Simulation summary

| formula | symmetry | case | method | remark | result |
|---|---|---|---|---|---|
| HfCrRuAl | F-43m, cubic | Ti(Cr), 1-in-8 replacement | r2SCAN+rVV10 | - | total spin magnetic moment of the cell 22 Bohr magnetons; maximum local spin moment 3.268 Bohr magnetons |
| Ga₃AlB₃N₇ | R3m, rhombohedral | O(N) (site 7 of 7), 14.3% O doping | r2SCAN | - | total spin magnetic moment of the cell 1 Bohr magnetons; maximum local spin moment 0.122 Bohr magnetons |
| AgCu₂MnSe₄ | I-42m, tetragonal | Ni(Mn), 1-in-4 replacement | HSE06 | - | total spin magnetic moment of the cell 7.056 Bohr magnetons; maximum local spin moment 4.136 Bohr magnetons |
| PdAg2F6 | P-31m | neutral F vacancy, 27-atom cell | SCAN | - | total spin magnetic moment of the cell 1 Bohr magnetons; maximum local spin moment 0.660 Bohr magnetons |
| NiCdF₆ | R-3, rhombohedral | Ag(Cd), 1-in-4 replacement | r2SCAN+rVV10 | - | total spin magnetic moment of the cell 1 Bohr magnetons; maximum local spin moment 0.629 Bohr magnetons |
| M-type GdTaO₄ | - | N(O) (3-fold site), 1-in-16 replacement | r2SCAN | - | total spin magnetic moment of the cell 29 Bohr magnetons; maximum local spin moment 6.753 Bohr magnetons |
| In5Ga2PSb6 | R3m | Sn substituting for In (site 4 of 5), 20% Sn | LDA | doubtful | total spin magnetic moment of the cell 0.100 Bohr magnetons; maximum local spin moment 0.048 Bohr magnetons |
| high-pressure δ-V₂O₅ | - | Cl(O) (site 1 of 3), 3.33% Cl doping | DD-PBE0 | doubtful | total spin magnetic moment of the cell 0.994 Bohr magnetons |
| BaGdAuSe3 | Cmcm | neutral Se vacancy (next to 2 Au, 2 Ba and 2 Gd), 36-atom cell | optPBE-vdW | - | total spin magnetic moment of the cell 42 Bohr magnetons; maximum local spin moment 6.748 Bohr magnetons |
| K₃NaP₂O₆F₂ | P-3m1, trigonal | Fᵢ×, cell size N_atoms = 42 | LDA | doubtful | total spin magnetic moment of the cell 0.002 Bohr magnetons; maximum local spin moment 0.001 Bohr magnetons |
| LaNbO4 | I41/a | Ce substituting for La, 25% Ce | PBEsol+SOC | - | total spin magnetic moment of the cell 0.921 Bohr magnetons; maximum local spin moment 0.858 Bohr magnetons; maximum absolute local orbital moment 0.596 Bohr magnetons |
| Zr₂Ti₂CrN₅ | I4mm, tetragonal | V(Ti)× (site 1 of 2), cell size N_atoms = 50 | r2SCAN | not the ground state; doubtful | total spin magnetic moment of the cell 13.11 Bohr magnetons |
| Mn₂CoAl | F-43m, cubic | Ag(Mn) (next to 4 Al and 4 Mn), 12.5% Ag doping | optB88-vdW | doubtful: the moment doesn't fit the electron count, so bands are partly filled on this k-mesh | total spin magnetic moment of the cell 24.37 Bohr magnetons; maximum local spin moment 2.892 Bohr magnetons |
| BaSrTl₂I₆ | R3, rhombohedral | V(I)× (site 1 of 2), cell size N_atoms = 30 | WC | - | total spin magnetic moment of the cell 1 Bohr magnetons; maximum local spin moment 0.059 Bohr magnetons |
| RbKI₂O₆ | Pm, monoclinic | Hᵢ×, cell size N_atoms = 30 | r2SCAN | - | total spin magnetic moment of the cell 1 Bohr magnetons |
| Lu₂Si₂O₇ | C2/m, monoclinic | Ta(Lu), 25% Ta doping | PBEsol | - | total spin magnetic moment of the cell 2 Bohr magnetons; maximum local spin moment 0.939 Bohr magnetons |
| Sr₂SnO₄ | P4₂/ncm, tetragonal | Sn-site vanadium, 1-in-4 replacement | TM | - | total spin magnetic moment of the cell 1 Bohr magnetons; maximum local spin moment 0.925 Bohr magnetons |
| GaN | - | Rh(Ga), 1-in-18 replacement | LDA | - | total spin magnetic moment of the cell 2 Bohr magnetons; maximum local spin moment 1.107 Bohr magnetons |
| 24R-SiC | R3m | Be substituting for Si (site 4 of 8), 12.5% Be | r2SCAN+D4 | doubtful | total spin magnetic moment of the cell 0.359 Bohr magnetons; maximum local spin moment 0.168 Bohr magnetons |
| Ba2H3I | P-3m1 | neutral I vacancy, 24-atom cell | optB88-vdW | doubtful | total spin magnetic moment of the cell 0.333 Bohr magnetons; maximum local spin moment 0.047 Bohr magnetons |
| La₂Ni₂O₅ | C2/c, monoclinic | P(O) (4-fold site), 1-in-20 replacement | r2SCAN | - | total spin magnetic moment of the cell 1 Bohr magnetons; maximum local spin moment 0.372 Bohr magnetons |
| beta-MgMoO₄ | C2/m, monoclinic | Ni(Mo) (site 2 of 2), 1-in-4 replacement | BLYP | - | total spin magnetic moment of the cell 4 Bohr magnetons; maximum local spin moment 1.191 Bohr magnetons |
| Li₂MgCoF₆ | R3, rhombohedral | V(F)× (site 1 of 2), cell size N_atoms = 40 | r2SCAN+rVV10 | - | total spin magnetic moment of the cell 11 Bohr magnetons; maximum local spin moment 2.684 Bohr magnetons |
| Ni₆InSn | P4/mmm, tetragonal | V(Ni)× (next to 4 In and 8 Ni), cell size N_atoms = 32 | r2SCAN | doubtful | total spin magnetic moment of the cell 4.301 Bohr magnetons |
| CsZn₂BO₃Cl₂ | R32, rhombohedral | V(Cs)×, cell size N_atoms = 36 | PBEsol+D3 | doubtful: the moment doesn't fit the electron count, so bands are partly filled on this k-mesh | total spin magnetic moment of the cell 0.562 Bohr magnetons; maximum local spin moment 0.045 Bohr magnetons |
| BaPdS₂ | Cmcm, orthorhombic | Sb(S), 1-in-16 replacement | r2SCAN | - | total spin magnetic moment of the cell 1 Bohr magnetons; maximum local spin moment 0.293 Bohr magnetons |
| Mn2GeI6 | P-31m | neutral Mn-on-I antisite, 27-atom cell | r2SCAN | not the ground state | total spin magnetic moment of the cell 32 Bohr magnetons; maximum local spin moment 4.611 Bohr magnetons |
| Cs2AsBr5 | I4mm | neutral Br vacancy (site 1 of 2), 32-atom cell | r2SCAN | - | total spin magnetic moment of the cell 1 Bohr magnetons |
| Ni₃V₂O₈ | Cmce, orthorhombic | Ir(V), 1-in-4 replacement | PBEsol | - | total spin magnetic moment of the cell 9.925 Bohr magnetons; maximum local spin moment 1.366 Bohr magnetons |
| MnBiVO₅ | P-1, triclinic | Mo(V), 1-in-4 replacement | r2SCAN | - | total spin magnetic moment of the cell 1 Bohr magnetons; maximum local spin moment 4.287 Bohr magnetons |
| BaSb | P-62m, hexagonal | V(Ba)× (site 2 of 2), cell size N_atoms = 36 | HSE06 | doubtful | total spin magnetic moment of the cell 2 Bohr magnetons |
| Fe | Fm-3m, cubic | Li(Fe), 1-in-27 replacement | PBEsol+SOC | doubtful: the cells may be in different spin or electronic states, so their differences needn't come from the stated change | total spin magnetic moment of the cell 7.283 Bohr magnetons |